{"compound": "Zn9Ni2Ba", "space_group": "I4_1/amd, No. 141", "method": "DFT (r2SCAN)", "unscreened intraband plasma energy [eV]": 3.21, "smallest principal value of unscreened ħω_p [eV]": 3.11, "energy of the lowest-lying plasmon [eV]": 11.79, "plasmonic figure of merit −ε′/ε″ at 633 nm": 0.23, "percentage of solar radiation absorbed by an opaque slab [%]": 34, "visible light transmittance of a 10 nm film [%]": 20}
{"compound": "GaZnNiLi", "space_group": "F-43m, No. 216", "method": "DFT (r2SCAN)", "unscreened intraband plasma energy [eV]": 7.90, "energy of the lowest-lying plasmon [eV]": 13.99, "plasmonic figure of merit −ε′/ε″ at 633 nm": 0.42, "percentage of solar radiation absorbed by an opaque slab [%]": 30, "visible light transmittance of a 10 nm film [%]": 38, "mean imaginary part of the interband dielectric function from 800 to 2500 nm": 11}